First-principles data

Compound	Space group	System	Functional	Remark	Result
cubic TaIrSi	No. 216	-	PET-OMat-S (machine-learned potential)	without LO-TO splitting	highest Γ-point phonon frequency 284 cm^-1
tetragonal Ba₂RuCuN	No. 123	-	HSE06	-	mean density of states in a window of roughly ±0.2 eV centred on EF 0.273 states/eV per atom
orthorhombic V₄NiPd	No. 65	-1.5% (001) biaxial strain	r2SCAN	-	volume per atom 12.8 A^3/atom
tetragonal HfTi₃	No. 123	-	r2SCAN+SOC	-	mean density of states in a window of roughly ±0.2 eV centred on EF 1.540 states/eV per atom; mean Fermi velocity ⟨vF⟩ 3.343 10⁵ m/s
trigonal HfZrNbTe₆	No. 156	-1.6% (0001) biaxial strain	vdW-DF3-opt2	-	mean density of states in a window of roughly ±0.2 eV centred on EF 0.483 states/eV per atom
tetragonal MgCu₂GeTe₄	No. 121	at p = 4 GPa	HISS	-	volume per atom 26.5 A^3/atom
rhombohedral Al₂N	No. 166	-	HSE06+D3(BJ)	-	mean density of states in a window of roughly ±0.2 eV centred on EF 0.141 states/eV per atom
trigonal Lu₃C₂	No. 164	in the Y₃C₂ lattice	HSE06	-	calculated bandgap 0.00 eV
trigonal RuCo₂Ag	No. 156	-	MS2	doubtful: it includes the strain energy of another functional's geometry	formation enthalpy 0.28 eV per atom
tetragonal Ni₂AuCd	No. 123	uniaxial strain ε = -0.5% along [100]	PET-MAD-S 1.6 (machine-learned potential)	-	lowest zone-center optical phonon frequency (negative if imaginary) 94.89 cm^-1
orthorhombic Ti₃Ru	No. 71	-	HSEsol	-	mean density of states in a window of roughly ±0.2 eV centred on EF 0.728 states/eV per atom; mean Fermi velocity ⟨vF⟩ 3.288 10⁵ m/s
orthorhombic GaB₂As₂Sb	No. 44	-	PBEsol	-	formation enthalpy 0.15 eV per atom